Computed values

[MN15-L] α-O in C2/m: largest local spin magnetic moment μ_spin = 0.840 Bohr magnetons